initially unpassivated nickel (111) surface with chlorine adsorbed to an areal density of 9.6 atoms/nm², 0.62 nm² cell; RPBE//r²SCAN+rVV10 (remark: its electronic state is in doubt; r2SCAN+rVV10 missed its lab check on level shifts); E_vac − E_F: 5.23 eV; change in work function from the unmodified surface: 0.31 eV
Y–Pt pair (neutral atoms, isolated), lowest electronic state found, the interaction energy over the bare nuclei's repulsion; scalar-relativistic r²SCAN (remark: not checked against measurements; lacks spin-orbit coupling, which matters here); screening function at an interatomic distance of 1.8 Å: -3.5e-05; screening function at an interatomic distance of 2 Å: -0.000204
O-vacancy defect near the interface between GeO2 and Ge(001), 0.6 Å into the amorphous GeO2 from interface 1, total charge 0, reaction: Ge-Ge + H2 → Ge-H + H-Ge; HISS (remark: one path at one site in one model; the bonds that change differ from those named; may include a change elsewhere in the stack; not checked against measurements); E_a,fwd: 1.30 eV; E_TS − E_FS: 2.23 eV; reaction energy (negative = exothermic): -0.93 eV
Ru(dmbd)(CO)3 adsorbed on Ru(10-11), dmbd: 2,3-dimethylbutadiene; rev-vdW-DF2 (remark: some starts fell apart, so it may be short-lived); largest Ru-C bond length inside the adsorbate: 2.24 Å; largest C-O bond length inside the adsorbate: 1.31 Å
hydroxylated monoclinic HfO2(-111) surface (2.3 terminal OH/nm², 2.3 bridging OH/nm²), surface Hf atom (bonded to 7 O; 1.6 Å below the adsorbate-free surface's top heavy atom) beside intact adsorbed NMe3, coverage 0.76 per nm²; r²SCAN ΔSCF on r²SCAN+rVV10 geometries (remark: its lab check passed, but had no case like this; its calibration, in a metal, may not carry over; less sure for a transition metal in a compound); Hf 4f7/2 binding energy (referenced to the vacuum level of the adsorbate-free surface, calibrated to one measured line): 21.63 eV
B4 ZnO, substitutional N on the O site adjacent to substitutional N on the O site (N_O–N_O), charge -1, spin 1/2, about Cs symmetry, nucleus: Zn with 1 N at 1.96 Å and 3 O at 1.98 to 2.00 Å, 1.96 Å from the atom with the most spin; PBEsol on HSE06 geometries; quadrupole coupling constant of ⁶⁷Zn: -8.70 MHz; Voronoi spin population of the atom: 0.039 electrons
the aqueous cleavage of the Y-O bond of Y(OH)2(H2O)-OSi(OH)3 (a cluster model of a silicate of Y) by HCl, 3 further explicit waters, etchant at 1 mol/L, its parts already together, a path on which the metal first binds the new group; ωB97M-V/SMD//B3LYP-D4 (remark: this method missed its lab check; includes the metal's uptake of water; the metal may hold too few waters; forms with a further bridge, which can be much lower, were left out); complexation free energy at 25 °C (reactant complex minus separated reactants): -112.4 kJ/mol; G(TS1) − G(separated reactants) for Y–Cl formation at 25 °C: -100.5 kJ/mol; ΔG(INT) relative to isolated reactants (bond unbroken, new metal-bound group other than H₂O, T = 25 °C): -111.7 kJ/mol; Gibbs energy of the Y–O cleavage transition state (TS2) at 25 °C measured from the reactants at infinite separation: -73.1 kJ/mol; ΔG of the product complex vs. separated reactants (25 °C): -80.5 kJ/mol
gas-phase reaction InMe2(SiH3) → InMe2 + SiH3; PBE0-D3(BJ) (remark: not checked against measurements); BDE_298: 253.5 kJ/mol; ΔrS(298 K, 1 bar): 139 J/(mol K)
α-Al2O3 (R-3c), migration of the Si_Al–V_Al pair, path: the lowest for long-range travel within one plane, charge -2; DFT (PBEsol) (remark: not checked against measurements); lowest principal component of the activation elastic dipole tensor, transition state minus the orientation average of the ground state (positive if the crystal expands): -2.9 eV; intermediate principal value of the saddle-point elastic dipole tensor relative to the orientation-averaged ground state (positive = expansive): 9.0 eV; ΔP_max, largest principal elastic dipole of the transition state after subtracting the orientation-averaged ground-state dipole (positive for dilatation of the crystal): 13.4 eV
Ti in place of one Si atom 4.4 Å below the Co/Si-terminated CoSi(100) surface; rev-vdW-DF2 (remark: this method missed its lab check on pure metals; the clean slab may be magnetic); Ti_Si defect formation energy with chemical potentials from solid Ti and solid Si: 0.11 eV
bare InP (001) slab with a mixed-dimer 2×4 reconstruction, neutral Si atom on In's site, 2.77 nm² cell; r²SCAN+rVV10; average bond length between Si in the outermost atomic layer and its host neighbors: 2.52 Å; mean length of the Si atom's bonds to the host (in the second atomic layer (a fourfold site next to one cation)): 2.44 Å; mean length of the Si atom's bonds to the host (in the second atomic layer (a fourfold site next to two cations)): 2.53 Å; mean length of the Si atom's bonds to the host (in the second atomic layer (a threefold site next to one cation)): 2.44 Å; mean length of the Si atom's bonds to the host (in the fourth atomic layer): 2.28 Å; d_avg of the Si–host bonds with Si in atomic layer 6: 2.29 Å
InAs (F-43m), slip by 1/6[11-2] on the (111) plane, in the glide set, with 10×10²⁰ free holes per cm³; r2SCAN meta-GGA; length of the slip vector, b: 2.494 Å